Computed values

r2SCAN+rVV10 gives Ce$_{2}$Se$_{6}$Tl$_{2}$U (C2/m, no. 12) a calculated electronic band gap of 0.34 eV. r2SCAN meta-GGA predicts that Ca2NiIr3Ge4 (P-4m2) has a 4p orbital population per Ge atom (occupied states) of 3.0 and a centre of gravity of the occupied Ge 4p states with respect to the Fermi energy of -4.02 eV. r2SCAN+rVV10 predicts that C$_{13}$H$_{11}$Br$_{2}$NO$_{3}$S$_{2}$ (P$\bar{1}$, no. 2) has a mean Bader atomic volume of carbon of 9.5 Å3, a mean Bader atomic volume of hydrogen of 5.5 Å3, a mean Bader atomic volume of oxygen of 17.2 Å3, a mean Bader atomic volume of nitrogen of 12.9 Å3, a mean Bader atomic volume of sulfur of 29.3 Å3 and a mean Bader atomic volume of bromine of 34.0 Å3. r2SCAN meta-GGA predicts that F$_{11}$NaOs$_{2}$ (I4/mcm, no. 140) has a shortest Os–F bond length of 1.82 Å and a shortest Na–F bond length of 2.52 Å.